- LiAgScInO₄ (#11): r2SCAN net magnetization 0.00 Bohr magnetons per atom
- Na₂GeSe₃ (#14): r²SCAN+rVV10 net magnetization 0.00 Bohr magnetons per atom
- Ba₃Y₂MoO₉ (#71): r2SCAN net magnetization 0.00 Bohr magnetons per atom
- Ca₂C₃ (#220): r2SCAN net magnetization 0.00 Bohr magnetons per atom
- GeMo₃₁O₄₇N (#1): r²SCAN+U net magnetization 0.04 Bohr magnetons per atom
- Tl₄Sr₈PdNb₁₁O₃₉F (#75): r²SCANh net magnetization 0.00 Bohr magnetons per atom
- Sr₁₆Ta₇MoO₂₄N₇F (#6): r2SCAN net magnetization 0.00 Bohr magnetons per atom
- Sb₂O(SO₄)(TeO₃) (#2): r2SCAN net magnetization 0.00 Bohr magnetons per atom
- CaGeF6 (R-3): r2SCAN net magnetization 0.00 Bohr magnetons per atom
- NbRh₂Zn (#225): r2SCAN net magnetization 0.00 Bohr magnetons per atom
- Ce₁₆Cu₂Zr₃O₄₀ (#87): r2SCAN net magnetization 0.00 Bohr magnetons per atom
- La₄V₃SiO₁₆ (#1): r²SCAN+U (remark: the magnetic order is undecided) net magnetization 0.04 Bohr magnetons per atom
- CuCo₂O₃ (#71): r2SCAN net magnetization 0.00 Bohr magnetons per atom
- Zr₂InCBi (#160): r2SCAN net magnetization 0.00 Bohr magnetons per atom
- CsAcTi₂O₆ (#221): r²SCAN+rVV10 net magnetization 0.00 Bohr magnetons per atom
- C11b WSi₂: MS2 net magnetization 0.00 Bohr magnetons per atom
- Tl₂Mg₁₂Cd₄InAlSe₁₈ (#6): r2SCAN net magnetization 0.00 Bohr magnetons per atom
- KWO3 (Pn-3): r²SCAN+rVV10 net magnetization 0.00 Bohr magnetons per atom
- Sr5CuO3(O2)3 (P2/m): r²SCAN+U+rVV10 net magnetization 0.00 Bohr magnetons per atom
- Mg₅Rh₂Pt₄Tl (#123): PBEsol net magnetization 0.00 Bohr magnetons per atom
- Ac3MgIr (Pnma): r²SCAN+rVV10 net magnetization 0.00 Bohr magnetons per atom
- Ga2Al5IrO12 (P-1): HSE06 net magnetization 0.00 Bohr magnetons per atom
- Ca₂HgCdMo₄O₁₆ (#81): r²SCAN+rVV10 net magnetization 0.00 Bohr magnetons per atom
- Tl₁₁AuPa₄F₃₂ (#1): PBE0 net magnetization 0.00 Bohr magnetons per atom